DFT-HSE06 run on TlHgF₃ [Pnma] finished: theoretical band gap = 3.82 eV
HSE06+D3 run on GaOCl [Pca2₁] finished: theoretical band gap = 4.37 eV
DFT-r2SCAN run on AgAsO₃ [Pn3̄], ISPIN = 1 finished: theoretical band gap = 0.00 eV
r²SCAN0 run on MnAl₇Nb₈O₃₁F [Pm] finished: theoretical band gap = 4.17 eV